Computed values

Task: estimate the LDA result for scandium orthoaluminate (R32) (remark: doubtful).
Answer: mean electron effective mass 1.82 electron masses

Task: estimate the PBEsol result for CsAgO (Cmcm) (remark: doubtful).
Answer: mean electron effective mass 1.05 electron masses